DFT results

When HfCl4 adsorbed on a full inhibitor layer of pyridine (bound by pyridine → C5H4N* + ½ H2; 5.2 per nm²) on distorted cubic TaN(100), bare (1.54 nm² of surface per supercell) is calculated with optB88-vdW//r2SCAN+rVV10 (remark: not checked against measurements; its electronic state is in doubt; the ideal slab's distortion is peculiar to this cell; the reference layer relaxed to a lower form), the molecular ΔE_ads (negative for binding) is -0.49 eV. When MoO2Cl2 adsorbed on a full inhibitor layer of pinacolborane (bound by HBpin → BC6H12O2* + ½ H2; 2.6 per nm²) on clean (110) facet of Mo (1.54 nm² of surface per supercell) is calculated with r2SCAN+rVV10 (remark: not checked against measurements; the adsorbed precursor is ionized, so this holds only at about one per cell), the molecular ΔE_ads (negative for binding) is -1.07 eV. We ran RPBE//r2SCAN+rVV10 on bis(1-dimethylamino-2-propoxo)copper adsorbed on clean TiN (100) facet (1.78 nm² of surface per supercell) (remark: not checked against measurements; the adsorbed molecule has a nearly broken bond) and found that its molecular ΔE_ads (negative for binding) is -1.18 eV. When dimethylbis(methylcyclopentadienyl)hafnium adsorbed on a full inhibitor layer of acetylacetone (enol) (bound by Hacac → C5H7O2* + ½ H2; 2.7 per nm²) on bare W(110) (1.48 nm² cell) is calculated with optB88-vdW//r2SCAN+rVV10 (remark: not checked against measurements), the molecular ΔE_ads (negative for binding) is -0.85 eV. We ran optB88-vdW//r2SCAN+rVV10 on H2 adsorbed on amorphous Al2O3 with 7.2 OH per nm², carrying the product of O-H* + CoCp(CO)2 → O-Co(CO)2* + CpH (1.11 nm² cell) (remark: not checked against measurements; one patch of a glass that a learned potential made; the slab has a lower form) and found that its molecular ΔE_ads (negative for binding) is -0.10 eV. We ran rev-vdW-DF2//r2SCAN+rVV10 on tetrakis(dimethylamido)hafnium adsorbed on a full inhibitor layer of FC6H4NH2 (bound by FC6H4NH2 + OH* → C6H5NF* + H2O; 3.3 per nm²) on amorphous HfO2 with 6.7 OH per nm² (1.19 nm² cell) (remark: not checked against measurements; one patch of a glass that a learned potential made) and found that its molecular ΔE_ads (negative for binding) is -0.74 eV. When H2O adsorbed on a full inhibitor layer of N,N-dimethylaniline (bound by PhNMe2 → C8H10N* + ½ H2; 1.9 per nm²) on clean (0001) facet of Ru (1.57 nm² of surface per supercell) is calculated with rev-vdW-DF2//r2SCAN+rVV10 (remark: r2SCAN+rVV10 missed its lab check on layers' densities and losses), the molecular ΔE_ads (negative for binding) is -0.38 eV. We ran rev-vdW-DF2//r2SCAN+rVV10 on (cyclopentadienyl)tris(dimethylamido)hafnium adsorbed on Si0.5Ge0.5(100)-(2×1) with the dangling bond of each dimer atom saturated by one H (1.22 nm² of surface per supercell) (remark: not checked against measurements; one random arrangement of the alloy) and found that its molecular ΔE_ads (negative for binding) is -0.62 eV. We ran rev-vdW-DF2//r2SCAN+rVV10 on tris(acetylacetonato)ruthenium adsorbed on clean (0001) facet of Co (1.47 nm² of surface per supercell) (remark: this method missed its lab check on desorption; crowded by its periodic images; the adsorbed molecule has a nearly broken bond) and found that its molecular ΔE_ads (negative for binding) is -2.29 eV. When HfCl4 adsorbed on a full inhibitor layer of benzoic acid (bound by PhCOOH + OH* → C7H5O2* + H2O; 3.4 per nm²), less one molecule per cell, on amorphous SiO2 with 4.1 OH/nm² (1.45 nm² of surface per supercell) is calculated with rev-vdW-DF2//r2SCAN+rVV10 (remark: not checked against measurements; one patch of a glass that a learned potential made; the slab has a lower form), the molecular ΔE_ads (negative for binding) is -1.36 eV. When (1-ethyl-1,4-cyclohexadiene)(ethylbenzene)ruthenium adsorbed on a full inhibitor layer of pyridine (bound by pyridine → C5H4N* + ½ H2; 4.7 per nm²) on clean (111) facet of Cu (1.48 nm² of surface per supercell) is calculated with optB88-vdW//r2SCAN+rVV10 (remark: not checked against measurements), the molecular ΔE_ads (negative for binding) is -0.91 eV. We ran HSE06-D3(BJ)//r2SCAN+rVV10 on H2 adsorbed on O-MoH(C5H5)2*-modified a-TiO2 (4.1 OH per square nanometre), the chemisorbed product of O-H* + MoCp2H2 → O-MoH(C5H5)2* + H2 (1.46 nm² of surface per supercell) (remark: not checked against measurements; one patch of a glass that a learned potential made) and found that its molecular ΔE_ads (negative for binding) is -0.11 eV. When tetrakis(tert-butoxo)hafnium adsorbed on 4H-SiC(0001), with one H on each top Si atom (1.56 nm² cell) is calculated with ωB97M-V//r2SCAN+rVV10 (remark: not checked against measurements; on the hexagonally stacked one of this polytype's two terraces), the molecular ΔE_ads (negative for binding) is -0.88 eV. When HfCl4 adsorbed on a full inhibitor layer of ethanol (bound by EtOH + OH* → C2H5O* + H2O; 3.4 per nm²) on model native oxide of Mo: a-MoO3, 4.1 OH nm⁻² (1.46 nm² of surface per supercell) is calculated with HSE06-D3(BJ)//r2SCAN+rVV10 (remark: not checked against measurements; one patch of a glass that a learned potential made), the molecular ΔE_ads (negative for binding) is -1.66 eV. We ran r2SCAN+rVV10 on MoCl5 adsorbed on a full inhibitor layer of butanal (bound by butanal → C4H7O* + ½ H2; 5.4 per nm²), less one molecule per cell, on clean (111) facet of Pt (1.67 nm² of surface per supercell) (remark: not checked against measurements; it binds more strongly between the inhibitors; the adsorbed precursor is ionized, so this holds only at about one per cell; the reference layer relaxed to a lower form) and found that its molecular ΔE_ads (negative for binding) is -1.18 eV. When bis(ethylcyclopentadienyl)ruthenium adsorbed on a full inhibitor layer of butanethiol (bound by BuSH + NH2* → C4H9S* + NH3; 3.4 per nm²), less one molecule per cell, on Si(100)(2×1) saturated with one NH2/H pair per dimer (all NH2 on one side of the row) (1.18 nm² of surface per supercell) is calculated with r2SCAN+rVV10 (remark: not checked against measurements; crowded by its periodic images), the molecular ΔE_ads (negative for binding) is -1.09 eV. When (tert-butyl)phosphine adsorbed on adsorbate-free Ge(100) with p(2×2) dimer buckling (1.28 nm² of surface per supercell) is calculated with HSE06-D3(BJ)//r2SCAN+rVV10 (remark: not checked against measurements), the molecular ΔE_ads (negative for binding) is -1.70 eV. When tricarbonyl(trimethylenemethane)ruthenium adsorbed on a full inhibitor layer of pinacolborane (bound by HBpin + H* → BC6H12O2* + H2; 1.7 per nm²), less one molecule per cell, on a-Si3N4 with an areal density of 4.3 per nm² for NH2 and 4.3 per nm² for NH (1.16 nm² of surface per supercell) is calculated with HSE06-D3(BJ)//r2SCAN+rVV10 (remark: not checked against measurements; one patch of a glass that a learned potential made; the slab has a lower form), the molecular ΔE_ads (negative for binding) is -0.88 eV. When H2 adsorbed on hydroxylated monoclinic ZrO2(-111), with 4.5 bridging OH per nm², carrying the product of O-H* + Ru(PhEt)(Et-chd) → O-Ru(PhEt)(Et-chd·H)* (1.33 nm² cell) is calculated with rev-vdW-DF2//r2SCAN+rVV10 (remark: not checked against measurements), the molecular ΔE_ads (negative for binding) is -0.19 eV.